Simulation summary

With PET-OMAD-S (machine-learned potential), we obtain for HfTaWN3 (space group P3m1) a bulk modulus B_0 of 334 GPa. With HSE06 hybrid DFT, we obtain for SnNaSb (space group P6_3mc) (on the lattice of NaGeSb) a computed energy gap of 0.40 eV. With DFT-LDA, we obtain for NbTaS4 (space group P2/m) a formation energy per atom of -1.21 eV/atom. Calculations on Hg2Ag4SiGeSe4Te4 (space group C2) with MACE-MPA-0 (machine-learned potential) yield a formation energy per atom of -0.19 eV/atom. Calculations on Al4NiPtRu2 (space group P4mm) with HSEsol yield a volume of 12.9 A^3/atom. Calculations on MoZn2O5 (space group C2) with DFT (PBEsol) yield a reciprocal of the direction-averaged inverse hole effective mass of 1.665 mₑ. Calculations on C10H12N2O8S2 (space group P-1) with HISS (remark: doubtful) yield an electron effective mass of 4.56 mₑ. With SevenNet-0 (machine-learned potential), we obtain for Al3CoY3Si2 (space group P-62m) (+1.5% shear strain between [0001] and [1-100]) an E_strained − E_unstrained of 0.486 meV per atom and a stress in shear of 0.548 GPa. Calculations on gadolinium dicarbide (space group C2/m) with r2SCAN meta-GGA yield a softest optical mode frequency at q = 0 (negative if unstable) of 104.8 1/cm. Calculations on Al6MnSi2 (space group P-62m) with HISS yield a softest optical mode frequency at q = 0 (negative if unstable) of 146.8 1/cm. With PET-MAD-S 1.6 (machine-learned potential), we obtain for In2Ge (space group Fm-3m) a softest optical mode frequency at q = 0 (negative if unstable) of 98.40 1/cm. Calculations on Fe2CoGe (space group F-43m) with TASK yield a near-Fermi-level density of states (DOS, window half-width ≈ 0.2 eV) of 0.649 states/eV per atom, a Fermi-surface average of v_F of 4.019 10⁵ m/s, a spin polarization ratio near the Fermi energy of -49.92 % and a largest local spin magnetic moment μ_spin of 2.895 μ_B.